Calculated properties

DFT-r2SCAN gives Na2CaNbF8 (I-4m2) a Nb local moment of 0.56 μ_B.
r²SCAN+U shifted to the HSE06 gap predicts that CoNb2(P2O7)3 (P21/c) has a refractive index extrapolated to infinite wavelength of 1.80, an electronic contribution to the dielectric constant of 3.23, a refractive index at 589 nm of 1.86, a long-wavelength refractive-index anisotropy of 0.059, a 589 nm birefringence of 0.084 and a direct absorption onset at α = 1 μm⁻¹ of 2.54 eV.